DFT results

When one impact of a neutral 35 eV Ar atom on rearranged form of amorphous Si3N4 with F and NH (incident along the normal, on a line that passes 1.77 Å from H 0.7 Å above the top and 1.30 Å from N at the top, slab at 0 K, at the moment of the greatest force on the projectile) is calculated with RPBE on r2SCAN geometries (remark: not checked against measurements; one trajectory, not a mean; a learned potential made the glass), the E_pot relative to the resting slab plus the isolated projectile is 16.54 eV.